First-principles data

compound; theory; remark; formation energy when neutral (from fcc Ca) [eV]
calcium ad-atom on a single freestanding sheet of 2H-phase WS2; rev-vdW-DF2; "depends on the cell's size; not checked against measurements"; 0.75